orthorhombic PbO, atomically thin sheet, 2L by DFT-LDA -> electron affinity (EA) 2.74 eV
ZnSe, (10-10) film, about 10 Å thick, with Te for the outermost Se by PBE+D3(BJ) -> electron affinity (EA) 3.84 eV
tetragonal HfSnO4 (1 0 1) surface in I41/amd, #141, film 9.7 angstroms in thickness by GGA-PBE -> electron affinity (EA) 4.42 eV
3C-SiC (1 1 0) surface in F-43m, #216, hydrogen-terminated film, 7.8 Å thick by optB88-vdW -> electron affinity (EA) 3.04 eV